At the PBEsol level, Li incorporated on the Zn sublattice (Li_Zn) (site 2 of 5) in Zn10YCa in Pmmm, no. 47 (on 1 of 20 sublattice sites) shows a ΔE_sub of 0.04 eV.
According to DD-r2SCANH, SrZrGeO5 in C2/c has a calculated largest gap near E_F of 6.890 eV and a calculated energy gap between occupied and unoccupied states of 6.890 eV.
At the r²SCAN level, Te substituting for Se (site 1 of 2) in a sheet of In2SSe2 (1 in 8) shows an EA of 4.46 eV.
At the LDA level, Mg incorporated on the Cu sublattice (Mg_Cu) in Cu4SrAs2 in P42/mnm, no. 136 (on 1 of 16 sublattice sites) shows an average DOS within approximately ±0.4 eV of the Fermi level of 0.254 states/eV per atom.